{"formula": "tetragonal La4Bi3Te", "sg": "I4/mmm, tetragonal", "case": "lead replacing bismuth (site 2 of 2), 16.7% Pb", "xc": "rVV10", "density of states within about 0.4 eV of the Fermi level [states/eV per atom]": 0.317}
{"formula": "monoclinic La2Zn2Al3", "sg": "P21/m, monoclinic", "case": "neutral zinc monovacancy, 28-atom cell", "xc": "r2SCAN meta-GGA", "density of states within about 0.4 eV of the Fermi level [states/eV per atom]": 0.632}
{"formula": "orthorhombic NbAu2", "sg": "Cmcm, orthorhombic", "xc": "HSE06 hybrid DFT", "density of states within about 0.4 eV of the Fermi level [states/eV per atom]": 0.368}
{"formula": "Ca2RhZn3", "sg": "R-3m", "case": "neutral Rh-on-Ca antisite, 24-atom cell", "xc": "HSE06 hybrid DFT", "density of states within about 0.4 eV of the Fermi level [states/eV per atom]": 0.375}
{"formula": "tetragonal MgZr4Cu", "sg": "P4/mmm, tetragonal", "xc": "GGA-PBEsol", "density of states within about 0.4 eV of the Fermi level [states/eV per atom]": 0.840}
{"formula": "TiMo3Se2Te6", "sg": "P3m1", "case": "Cl substituting for Te (site 1 of 6), 1 in 18", "xc": "rVV10", "density of states within about 0.4 eV of the Fermi level [states/eV per atom]": 0.515}
{"formula": "trigonal Hf4TaSe5Te5", "sg": "P3m1, trigonal", "case": "bismuth replacing hafnium (site 4 of 4), 1 in 12", "xc": "HISS", "density of states within about 0.4 eV of the Fermi level [states/eV per atom]": 0.195}
{"formula": "Sr3Au2Al7", "sg": "C2/m", "case": "In substituting for Al (7-fold site), 1 in 21", "xc": "SG4", "density of states within about 0.4 eV of the Fermi level [states/eV per atom]": 0.424}
{"formula": "cubic TiRh7", "sg": "Fm-3m, cubic", "xc": "HSE06 hybrid DFT", "density of states within about 0.4 eV of the Fermi level [states/eV per atom]": 0.726}
{"formula": "trigonal PtAuGa2", "sg": "P-3m1, trigonal", "case": "silicon replacing gallium, 8.33% Si", "xc": "WC", "density of states within about 0.4 eV of the Fermi level [states/eV per atom]": 0.394}
{"formula": "tetragonal SrScP", "sg": "P4/nmm, tetragonal", "case": "sulfur replacing phosphorus, 1 in 8", "xc": "r2SCAN meta-GGA", "density of states within about 0.4 eV of the Fermi level [states/eV per atom]": 0.759}
{"formula": "rhombohedral Pt3NiSe8", "sg": "R-3m, rhombohedral", "case": "cobalt replacing platinum, 1 in 12", "xc": "HSE06 hybrid DFT", "density of states within about 0.4 eV of the Fermi level [states/eV per atom]": 0.112}